Calculated properties

According to RPBE, Pt-covered Ir(111) held at 190 °C under 10000 Pa has a minimum exchange energy with the second layer of 0.62 eV, an O + H barrier height of 0.84 eV and an OH + H activation energy (Ea) of 0.28 eV.
At the r2SCAN meta-GGA level, Pt5Cu3Zn2 (R-3m) shows a magnetic moment of 0.00 Bohr magnetons per atom.
According to r2SCAN meta-GGA, Pt2InSn2 (P63mc) has a calculated energy gap of 0.00 eV.
According to our DFT code (PBEsol), Si: the Si(001) surface with 4 O and 1 H added, structure b4300e has an E − E_initial of -6.56 eV.
At the VASP (PBEsol with hybrid band edges) level, aluminum-doped 4H-SiC with a doping concentration of 10^17.1 cm⁻³, grown at 1900 °C and anion share 1 shows a common logarithm of the number of holes per cubic centimeter of 15.31, an acceptor ionization energy of 0.354 eV, a log10 of the compensating charge concentration in cm⁻³ of 13.85, a log₁₀ solid solubility (cm⁻³) of 19.97 and a dopant chemical potential relative to saturation of -1.86 eV.
At the GGA-PBE level, the inverse perovskite Ba₃PbO(110) surface (alternative termination) shows a γ_surf of 0.70 J/m².
At the r²SCAN+rVV10 level, tetragonal ZnBeTe₂ (P4̄m2) shows a magnetic moment of 0.00 Bohr magnetons per atom.
According to r²SCAN with core polarisation, the negatively charged NV center in diamond at a strain of (−1.8%, −1.8%, −1.8%) and a ¹³C abundance of 1.4% has an isotropic ¹³C HFCC at C1 of 156 MHz.